Simulation summary

[r2SCAN+U] Mn5ZrSi8O24 (P4/nbm): density = 3.96 g/cm³, energy above competing phases = 30 meV/atom
[r2SCAN+rVV10] Fe(OH)2Cl (C2/m): largest atomic moment = 3.86 μB, magnetisation = 0.00 T, lead of parallel spins over the best other order = -62 meV per magnetic atom
[r²SCAN] KLaTc2O6 (Fm-3m): volume = 12.3 Å³ per atom
[r2SCANh] Ca2LuSbO6 (R3): energy of formation = -2.94 eV per atom